We ran r²SCAN on the (130) surface of BaYCuTe3 (space group Cmcm) and found that its surface energy is 0.3 J/m2.
We ran r²SCAN on the (114) facet of BiAsO4 (space group I41/a) and found that its surface energy is 0.6 J/m2.
We ran r²SCAN on the (10-1) facet of TaZnLaSrO6 (space group P21) and found that its surface energy is 1.2 J/m2.
We ran r²SCAN on the (11-22) facet of InHf5Sb3 (space group P63/mcm) and found that its surface energy is 1.2 J/m2.
We ran r²SCAN+rVV10 on the (010) facet of Cd3Cs2S4 (space group Ibam) and found that its surface energy is 0.5 J/m2.
We ran r²SCAN on the (110) facet of Zn2CdMg2Se5 (space group Imm2) and found that its surface energy is 0.6 J/m2.
We ran r²SCAN on the (100) facet of Ti4Fe3CaO12 (space group Im-3) and found that its surface energy is 2.3 J/m2.
We ran r²SCAN on the (101) facet of YBaGe (space group Pnma) and found that its surface energy is 0.5 J/m2.